Crystal & Space group & Method & Remark & Highest phonon wavenumber at q = 0 (without LO–TO splitting) [cm⁻¹] \\
\hline
calcium selenogallate (CaGa$_2$Se$_4$) & Fddd & r2SCANh & without LO-TO splitting & 300 \\
CsLaO$_2$ & P6$_3$/mmc & r2SCANh & without LO-TO splitting & 440 \\
CdGe$_2$O$_5$ & P$\bar{1}$ & DFT (r2SCAN) & without LO-TO splitting & 860 \\
stannite Cu$_2$CdSiTe$_4$ & - & hybrid DFT (HSE06) & without LO-TO splitting & 368 \\